Computed values

Q: What does RPBE//r2SCAN+rVV10 give for the reaction SiCl2(g) + H* → SiHCl2* (insertion in a surface bond) at a surface Si atom at a step's edge on Si(001)-(2×1):H with non-rebonded SB steps (4.73 nm² supercell) (remark: not checked against measurements)?
A: The adsorption energy before reaction, E(adsorbed) − E(separated) is 0.19 eV and the reaction energy from separated reactants to product is -0.69 eV.

Task: estimate the RPBE//r2SCAN+rVV10 result for the reaction O-SiH2I* + H2O → O-SiH2(OH)* + HI (co-reactant's ligand exchange; following O-H* + SiH2I2 → O-SiH2I* + HI; the grafted Si is bonded to one O of the surface) on α-cristobalite SiO<sub>2</sub>(101) surface with a single-silanol density of 4.9 nm⁻² (1.63 nm² supercell) (remark: not checked against measurements).
Answer: adsorption energy before reaction, E(adsorbed) − E(separated) -0.37 eV, E<sub>rxn</sub> (separated products vs. separated reactants) -0.34 eV, reaction energy excluding product desorption (separated reactants to adsorbed products) -0.26 eV and product desorption energy -0.07 eV